RPBE//rev-vdW-DF2 predicts that H loss from Ta(CH3)3Cl2* to give Ta(CH2)(CH3)2Cl2* and H* on the Si-terminated (10-12) facet of TaSi2 already carrying 17.7 Ta adatoms per nm² (slab cell with a surface area of 1.53 nm²) (remark: the surface itself rearranges; it may split as it lands; the layer has a lower arrangement that the search missed) has an Ea from the adsorbed reactant of 0.40 eV.
ωB97M-V/SMD//B3LYP-D4 with no outer waters gives the aqueous conversion of [Zr(C5H7O2)2(H2O)4]²⁺ (square antiprismatic, singlet, ligand bound by 4 carbonyl O) to [Zr(C5H7O2)2(H2O)3]²⁺ (capped trigonal prismatic, singlet, ligand bound by 4 carbonyl O) (balanced by liquid water; ligand, in any protonation state: acetylacetonate) (remark: not checked against measurements) a standard Gibbs free energy change at 25 °C of 12.0 kJ/mol.
HSE06-D3//r2SCAN+rVV10 predicts that Hf(NMe2)4 adsorbed on bare 4H-SiC(11-20) (molecular adsorption, coverage 0.93 nm⁻²) (remark: the same calculation in r2SCAN+rVV10 missed its lab check; partly dissociated, with a bond stretched by over 18%) has an adsorption energy, defined as E(adsorbate/surface) − E(surface) − E(free adsorbate) of -6.11 eV.
r2SCAN+rVV10 predicts that an O atom (in C3H7AlO; bonded to C and Al) of the adsorbed product of the step O-H* + O-AlMe(OiPr)* → (O)2Al(OiPr)* + CH4 (earlier: AlMe2(OiPr) monomer binds at O-H and loses Me as CH4) on hydroxylated hexagonal La2O3(0001), with 10.0 OH per nm² (coverage 0.83 per nm²) (remark: one of several forms of this termination; the surface is metastable, as it has a lower form; the product may have lower forms) has an oxygen–carbon bond length of 1.41 angstrom, an oxygen–aluminum bond length of 1.74 angstrom and a height h above the top non-H atom of the adsorbate-free slab of 1.7 angstrom.
LAK on r2SCAN geometries predicts that an In atom (bonded to 6 O; 3.35 Å from the defect) at an O vacancy with one H 2.1 Å away (charge -1; as H on metal; the missing O was bonded to 3 In and 1 Zn; the metals nearest to the vacant site are In at 1.6 Å, In at 1.8 Å, Zn at 2.4 Å, In at 2.8 Å and In at 3.5 Å) in amorphous In-Ga-Zn oxide (In:Ga:Zn = 10:1:1) (remark: such values missed their lab check, which had only other elements; a learned potential made the glass; it may ionize in a larger cell; metals trap two of the electrons, and in HSE06 such forms are almost never as stable as charge +1) has a ¹¹⁵In C_Q of -235 MHz.
r2SCAN gives an O atom (bonded to 2 In and 2 Zn; 3.74 Å from the defect) at an O vacancy with one H 2.5 Å away (charge -1; as H on metal; the missing O was bonded to 2 In, 1 Ga and 1 Zn; the metals nearest to the vacant site are In at 1.6 Å, Ga at 1.7 Å, Zn at 2.3 Å, In at 2.6 Å and In at 3.5 Å) in amorphous InGaZnO_x (In/Ga/Zn molar ratio 2/3/1) (remark: not checked against measurements; a learned potential made the glass; metals trap two of the electrons, and in HSE06 such forms are almost never as stable as charge +1; without the cell's charged background, about 0.2 eV higher per unit of positive charge; with the core hole its sign may differ) an initial-state chemical shift of the O 1s binding energy from its mean in the defect-free film of 0.17 eV and a change in the atom's initial-state O 1s binding energy on introducing the defect of -0.16 eV.
r2SCAN on HSE06 geometries predicts that the Sc_Zr–V_O center in m-zirconium oxide (charge +2, spin 1/2, on the O site with 3 Zr at a mean 2.09 Å, about C1 symmetry, nucleus: Zr with 7 O at 2.03 to 2.27 Å, 2.22 Å from the atom with the most spin) has a site spin magnetisation (Voronoi-cell integration) of -0.010 electrons.
r2SCAN with HSE06 band edges predicts that C_S in zinc-blende ZnS has a zero-phonon transition energy for hole capture by the q = -2 defect of 2.01 eV, a structural relaxation energy after a defect of charge -2 captures a hole of 0.41 eV, an average vibrational quantum for hole capture by a center of charge -2 of 34 meV, a Huang–Rhys factor (lower bound) for hole capture in the -2 charge state of 12.0, a classical hole capture barrier (q = -2) of 1.56 eV and an emission bandwidth at 300 K for hole capture by a center of charge -2 of 0.37 eV.
PW6B95-D3(BJ)//ωB97X-D3(BJ) gives the gas-phase abstraction Rh(cod)Cp + F → Rh(cyclo[CH2CH2CHCHCH2CHCHCH])Cp + HF (cod: 1,5-cyclooctadiene) (remark: the same calculation in ωB97M-V missed its lab check on transition metals' reaction enthalpies) a heat of reaction ΔH at 298 K of -198.5 kJ/mol.
r2SCAN+rVV10 gives the band of the symmetric C-H stretch of CH3 bonded to C (one mode per cell) at the reacting site after the step O-H* + ZnEt2 → O-ZnEt* + C2H6 on a-InGaZnO4 (6.9 OH/nm²) (1.2 nm² per periodic cell) (remark: one small patch, and a learned potential made the glass; the product may have lower forms) a mean internuclear distance r of the bonds taking part in the stretch of 1.096 angstrom.
r2SCAN+rVV10 gives the band of the bend of OH bonded to Hf and Si (one mode per cell) at the reacting site before the step O-HfCl3* + HCOOH → O-HfCl2(O2CH)* + HCl (earlier: HfCl4 binds at O-H and loses Cl as HCl) on α-cristobalite SiO2(101) surface with 4.9 single silanol groups per nm² (1.6 nm² per periodic cell) (remark: not checked against measurements) an IR intensity per cell with the field normal to the surface of 140 km/mol.
harmonic transition-state theory on RPBE//rev-vdW-DF2 predicts that the bond scission of adsorbed BF3 that gives BF2* and F* on platinum (111) (remark: the reactant is unbound in this method, so this means little) has a log10 of the forward rate constant in s⁻¹ at 200 °C of -6.0, a log10 of the forward rate constant in s⁻¹ at 300 °C of -3.0 and a log10 of the forward rate constant in s⁻¹ at 400 °C of -0.8.